First-principles data

BaMo2O6 in C2/m
functional: r²SCAN
mean distance from Mo to its 6 nearest neighbours: 1.990 Å